DFT results

With r2SCAN meta-GGA, we obtain for CoRh₂Pt₆ in Fmmm a minimum cobalt–platinum bond distance d_min of 2.68 Å and a minimum rhodium–platinum bond distance d_min of 2.69 Å.

Calculations on Y3Cu3Ga8 in Immm with r2SCAN meta-GGA yield a minimum copper–gallium bond distance d_min of 2.51 Å and a minimum yttrium–gallium bond distance d_min of 3.00 Å.

With r2SCAN meta-GGA, we obtain for RbK₅F₆ in C2/m a minimum potassium–fluorine bond distance d_min of 2.62 Å and a minimum rubidium–fluorine bond distance d_min of 2.75 Å.

Calculations on V₂SiO₇ in P6₃/m with r2SCAN meta-GGA yield a minimum vanadium–oxygen bond distance d_min of 1.69 Å and a minimum silicon–oxygen bond distance d_min of 1.77 Å.